Compound  Case  Theory  Remark  Result
an isolated pair of neutral Cu and Ir atoms  lowest electronic state found, relative to the separate atoms  scalar-relativistic PBE0  not checked against measurements; lacks spin-orbit coupling, which matters here  interaction energy ΔE_int at 1 Å 155.8 eV; interaction energy ΔE_int at 1.1 Å 95.46 eV; interaction energy ΔE_int at 1.2 Å 58.69 eV; interaction energy ΔE_int at 1.3 Å 36.06 eV; interaction energy ΔE_int at 1.4 Å 22.00 eV; interaction energy ΔE_int at 1.5 Å 13.19 eV
isolated neutral Rb–In atom pair  ΔE = E_pair − ΣE_atom, lowest electronic state identified  scalar-relativistic CCSD(T)  not checked against measurements  interaction energy ΔE_int at 1.5 Å 33.10 eV; interaction energy ΔE_int at 1.6 Å 23.53 eV; interaction energy ΔE_int at 1.8 Å 12.16 eV; interaction energy ΔE_int at 2 Å 6.410 eV; interaction energy ΔE_int at 2.2 Å 3.364 eV; interaction energy ΔE_int at 2.4 Å 1.692 eV
isolated neutral O–Cu atom pair  ΔE = E_pair − ΣE_atom, lowest electronic state identified  scalar-relativistic MP2  not checked against measurements  interaction energy ΔE_int at 0.125 Å 11087.2 eV; interaction energy ΔE_int at 0.15 Å 7990.2 eV; interaction energy ΔE_int at 0.2 Å 4521.4 eV; interaction energy ΔE_int at 0.25 Å 2810.8 eV; interaction energy ΔE_int at 0.3 Å 1882.4 eV; interaction energy ΔE_int at 0.35 Å 1312.9 eV
isolated neutral He–Ca atom pair  ΔE = E_pair − ΣE_atom, lowest electronic state identified  scalar-relativistic CCSD(T)  not checked against measurements  interaction energy ΔE_int at 0.6 Å 81.74 eV; interaction energy ΔE_int at 0.7 Å 53.58 eV; interaction energy ΔE_int at 0.8 Å 37.12 eV; interaction energy ΔE_int at 0.9 Å 26.33 eV; interaction energy ΔE_int at 1 Å 18.67 eV; interaction energy ΔE_int at 1.1 Å 13.11 eV